Simulation summary

Q: What does r2SCAN+rVV10 give for tetragonal (P42/nmc) ZrO2 with Ga on 3.12% of the cation sites and V on 3.12% of the cation sites (stress-free, one quasi-random Zr30GaVO64 cell)?
A: The volume/cation is 33.49 Å³.

Task: estimate the r2SCAN+rVV10 result for vacancy-compensated Ga-doped Pca2₁ ZrO₂, Ga on 12.5% of cation sites and vacancies on 3.12% of O sites (biaxially strained (+2%) (111) film, single Zr₂₈Ga₄O₆₂ SQS, coherent polarization reversal, O-crossing path through Pbcm (cation planes traversed)) (remark: the polar phase is strongly distorted; includes an atom's hop to another site).
Answer: V‡ per cation site 33.74 Å³ and theoretical Eg (at the transition state) 4.09 eV

Task: estimate the r2SCAN+rVV10 result for cubic zinc-blende AlN with 25% of the cations substituted by Zn and 25% by Ge (zero external stress, random alloy modelled by one Al₂₄Zn₁₂Ge₁₂N₄₈ SQS).
Answer: volume/cation 21.75 Å³

Q: What does r2SCAN+rVV10 give for cubic zinc-blende ZnO with Si substituted on 2.08% of the cation sites and 2.08% of the cation sites left vacant for charge compensation (zero external stress, random alloy modelled by one Zn₄₆SiO₄₈ SQS)?
A: The volume/cation is 23.27 Å³.